Formula  Symmetry  Case  Method  Remark  Result
Mg4ScSe5  I4/mmm  (100) facet, 7.7 Å film  DFT (r2SCAN)  -  average nearest-neighbor distance 2.606 Å; slab thickness between the outermost nuclei 6.162 Å; separation of the closest pair of atoms 2.560 Å
FePd3Cu  Cmcm  (001) surface, 3.9 Å film  DFT-PBEsol  -  average nearest-neighbor distance 2.494 Å; slab thickness between the outermost nuclei 2.097 Å; separation of the closest pair of atoms 2.441 Å
YInGaN3  P21  (001) facet, 10.6 Å film  hybrid DFT (HSE06)  -  average nearest-neighbor distance 2.029 Å; slab thickness between the outermost nuclei 8.895 Å; separation of the closest pair of atoms 1.936 Å
BaScCuSe3  P21/m  (010) facet, 6.0 Å film  hybrid DFT (HSE06)  -  average nearest-neighbor distance 2.568 Å; slab thickness between the outermost nuclei 5.181 Å; separation of the closest pair of atoms 2.351 Å
HgZnSSe  Pm  (010) facet, 14.1 Å film  hybrid DFT (HSE06)  -  average nearest-neighbor distance 2.412 Å; slab thickness between the outermost nuclei 12.49 Å; separation of the closest pair of atoms 2.272 Å
Pb2RuBiO6  P21/c  (001) facet, 12.5 Å film  hybrid DFT (HSE06)  not the ground state  average nearest-neighbor distance 2.056 Å; slab thickness between the outermost nuclei 11.71 Å; separation of the closest pair of atoms 1.798 Å
Al4N3P  P3m1  (11-20) facet, 4.9 Å film  DFT (r2SCAN)  -  average nearest-neighbor distance 1.887 Å; slab thickness between the outermost nuclei 4.419 Å; separation of the closest pair of atoms 1.786 Å
Au6Sn2Bi  C2/c  (001) facet, 14.0 Å film  DFT (r2SCAN)  -  average nearest-neighbor distance 2.772 Å; slab thickness between the outermost nuclei 12.38 Å; separation of the closest pair of atoms 2.718 Å
MnFe2PtNi2  P4mm  (110) facet, 3.7 Å film  DFT-PBEsol  not the ground state  average nearest-neighbor distance 2.414 Å; slab thickness between the outermost nuclei 2.141 Å; separation of the closest pair of atoms 2.345 Å
RuCo4Al5  -  film with its surfaces parallel to the (101) planes, about 11 Å thick ({510} on the underlying cubic axes), with Ti for the outermost Al  DFT-PBEsol  -  average nearest-neighbor distance 2.417 Å; thickness between the outermost atoms 10.71 Å; dNN between a substituted site and the rest of the film 2.305 Å
RuInO4  P2/c  (010) facet, 11.4 Å film  hybrid DFT (HSE06)  not the ground state  average nearest-neighbor distance 1.926 Å; slab thickness between the outermost nuclei 10.03 Å; separation of the closest pair of atoms 1.853 Å
NbNi2Al  P4/mmm  (110) facet, 9.8 Å film  DFT (r2SCAN)  -  average nearest-neighbor distance 2.466 Å; slab thickness between the outermost nuclei 8.139 Å; separation of the closest pair of atoms 2.341 Å
RhAs2  P21/c  (001) surface, 8.4 Å film  DFT-PBEsol  -  average nearest-neighbor distance 2.378 Å; slab thickness between the outermost nuclei 6.469 Å; separation of the closest pair of atoms 2.351 Å
potassium tribromide  P-1  (010) facet, 12.3 Å film  DFT-PBEsol  -  average nearest-neighbor distance 2.747 Å; slab thickness between the outermost nuclei 10.00 Å; separation of the closest pair of atoms 2.574 Å
Sc4Ge2O  I4/mmm  (100) facet, 6.2 Å film  DFT (r2SCAN)  -  average nearest-neighbor distance 2.431 Å; slab thickness between the outermost nuclei 4.523 Å; separation of the closest pair of atoms 2.075 Å
La2Zr2O5Te2  I4/mmm  (101) facet, 8.1 Å film  hybrid DFT (HSE06)  -  average nearest-neighbor distance 2.268 Å; slab thickness between the outermost nuclei 7.426 Å; separation of the closest pair of atoms 1.916 Å